Computed values

Q: What does DFT (r2SCAN) give for a neutral Ga-on-Al antisite (site 1 of 2) in GaAlSb2 (space group C222) (24-atom cell)?
A: The average nearest-neighbor outward relaxation at the defect site is -0.009 Å and the maximum atomic displacement in the host lattice is 0.010 Å.

Q: What does DFT (LDA) give for the (11-20) surface of BaIrGaO6 (space group P312) (7.8 Å film) (remark: doubtful: it includes the strain energy of another functional's geometry)?
A: The surface energy σ is 0.9 J m-2.

Q: What does DFT-PBEsol give for TiVC (space group I-4m2)?
A: The E_f is -0.6 eV atom⁻¹.

Task: estimate the r²SCAN+SOC result for the Ba3Au4Cu2(110) surface (space group C2/m) (8.5 Å slab) (remark: doubtful: it includes the strain energy of another functional's geometry).
Answer: surface energy σ 0.7 J m-2

Q: What does SevenNet-0 (machine-learned potential) give for a neutral F interstitial in Ga3AlSb4 (space group P-4m2) (32-atom cell, from the pure elements)?
A: The E_form is -2.3 eV.

Task: estimate the DFT-PBEsol result for Ag2In2S3O (space group Pm).
Answer: transverse elastic wave velocity in the polycrystal 2.001 km/s and Debye temperature from elastic constants 245.3 K

Q: What does r²SCAN+SOC give for substitutional Cr on the vanadium site in NbVAl2 (space group P4/mmm) (25% Cr-doped)?
A: The density of electronic states g(E) within roughly 0.4 eV on either side of the Fermi level is 0.575 states/eV per atom, the total spin moment ms of the cell is 5.561 μB, the maximum spin magnetic moment on a single atom is 3.321 μB and the highest atom-resolved orbital moment mL in absolute value is 0.026 μB.

Q: What does hybrid DFT (HSE06) give for substitutional Nb on the Ta site (next to 2 Mo, 2 Ta and 4 W) in Ta3W3Mo2 (space group Amm2) (1 in every 12 substituted)?
A: The density of electronic states g(E) within roughly 0.4 eV on either side of the Fermi level is 0.509 states/eV per atom.